crystal, symmetry, theory, result
PtPdNiMo, P4mm, DFT-r2SCAN, stiffness matrix element C11 399 GPa; stiffness matrix element C12 130 GPa; stiffness matrix element C13 194 GPa; stiffness matrix element C33 301 GPa; stiffness matrix element C44 118 GPa; stiffness matrix element C66 62.7 GPa
Ta4SiB, P4/mcc, DFT-r2SCAN, R(450 nm) 51 %; R(550 nm) 52 %; R(633 nm) 54 %; R(650 nm) 55 %
CsMg4Mn6O15, Im-3m, r²SCAN+U, B0 130 GPa
Cs2Ba2US6, C2/m, r²SCAN+rVV10, Vzz(Cs) -8.13 ×10²¹ V/m²; Cs quadrupolar asymmetry parameter ηQ 0.58; magnitude of e²qQ/h at the Cs site 0.674 MHz; max. NQR freq. (Cs) 0.139 MHz; Vzz(Ba) 8.15 ×10²¹ V/m²; Ba quadrupolar asymmetry parameter ηQ 0.32
La2Ge2Si, C2/m, DFT-r2SCAN, stiffness matrix element C44 53.4 GPa; stiffness matrix element C55 30.6 GPa; stiffness matrix element C66 28.2 GPa; stiffness matrix element C15 -11.4 GPa; stiffness matrix element C25 2.2 GPa; stiffness matrix element C35 -5.3 GPa
Au3PtLa2, Pmm2, DFT-r2SCAN, bandwidth of hyperbolic dispersion 0.00 eV; ⟨ε2^inter⟩ (800–2500 nm) 24
Nb4TaSb4, I4/m, DFT-r2SCAN, "Sb 5p orbital occupancy per atom 3.3; antimony 5p band centre (filled states only, Fermi level at zero) -3.30 eV"
AgPd2Ta, P4/mmm, DFT-r2SCAN, avg. Bader vol. (Ta) 13.9 Å3; avg. Bader vol. (Pd) 17.1 Å3; avg. Bader vol. (Ag) 16.4 Å3
Fe2CdTlCl8, P1, r²SCAN+U+rVV10, me* at 7° from the (010) plane normal 7.4 m_0; electron effective mass me* at 4° from a 15 m_0
ordered Mg0.5Cd0.5Te0.5Se0.5, R3m, r²SCAN+rVV10 shifted to the HSE06 gap, "long-wavelength limit of the optical refractive index n∞ 2.40; optical permittivity ε_opt 5.77; real refractive index (589 nm) 2.61; birefringence Δn at long wavelengths 0.002; optical anisotropy Δn (589 nm) 0.005; E_onset (direct absorption, α = 1/μm) 1.93 eV"
IrUB3, P63/mmc, DFT-r2SCAN, U 6d PDOS at EF (states/eV/U atom) 0.20; U 5f PDOS at EF (states/eV/U atom) 1.82; Ir 5d PDOS at EF (states/eV/Ir atom) 0.33; B 2p PDOS at EF (states/eV/B atom) 0.088
UOsGa5, P4/mmm, DFT-r2SCAN, "unsigned on-site spin magnetic moment (U, w/ SOC) 1.99 Bohr magnetons"